DFT results

With r²SCAN with spin–orbit coupling, we obtain for P-phase copper(I) tetrathiomolybdate (remark: The undoped crystal's own electrons and holes change the coefficient by 10 μV/K or more up to 10¹⁸ per cm³ at 900 K, and the second set's often at heavier doping and lower temperature too. Those values hang on the gap, and on giving electrons and holes the same relaxation time. r2SCAN usually makes a gap too narrow. HSE06 gives these bands a gap of 1.82 eV) an intrinsic thermopower at 600 K of 110 uV/K and an intrinsic thermopower at 900 K of 127 uV/K.